Computed values

| crystal | space group | method | mean distance from the Al site to its 6 nearest neighbours [Å] |
|---|---|---|---|
| Y6ScAlN8 | C2/m | GGA-PBEsol | 2.253 |
| monoclinic LaAlSi2O7 | C2 | GGA-PBEsol | 1.961 |
| monoclinic AlInN2 | C2/m | GGA-PBEsol | 2.159 |
| Nb3AlC2N2 | Cm | GGA-PBEsol | 2.176 |
| monoclinic Sc3AlN4 | C2/m | r²SCAN | 2.162 |
| AlInGa2O6 | Cm | GGA-PBE | 1.983 |
| monoclinic ScAlN2 | C2/m | GGA-PBE | 2.125 |
| Sc2AlN3 | C2/m | GGA-PBEsol | 2.143 |